DFT results

Compound  System  Theory  Remark  Hf 4f7/2 binding energy shift relative to the substrate peak [eV]  ΔBE_initial(Hf 4f7/2) vs. substrate peak [eV]  ΔBE_final(Hf 4f7/2) vs. substrate peak [eV]
hydroxylated (001) surface of monoclinic HfO2 with 7.6 bridging OH groups per nm²  surface Hf atom (bonded to 6 O, and to Cl of the adsorbate; 1.1 Å below the adsorbate-free surface's top heavy atom) beside the adsorbed product of the step O-H* + AlCl3 → O-AlCl2* + HCl, coverage 0.95 per nm²  r²SCAN ΔSCF on r²SCAN+rVV10 geometries  its lab check passed, but had no case like this; the product may have lower forms; less sure for a transition metal in a compound  0.02  -0.14  0.16